compound & case & functional & remark & O 1s core-electron binding energy (CEBE) relative to vacuum after calibration to a single measured line [eV] & XPS chemical shift of O 1s vs. O bonded to 2 H in H$_{2}$O(g) [eV] \\
\hline
gaseous tricarbonyl(1,3-cyclohexadiene)ruthenium (Ru(chd)(CO)3) & O atom (bonded to C; one of 3 alike), gas phase, single molecule & PBEsol ΔSCF on r²SCAN+rVV10 geometries & its lab check passed, but lacked some of these elements & 539.19 & -0.71 \\